* Hg3Sb2AsP3 (space group Cm): vdW-DF3-opt2 (remark: doubtful: it includes the strain energy of another functional's geometry) mixing energy relative to HgAsP and HgSbP in the R3m structure 3.673 meV/atom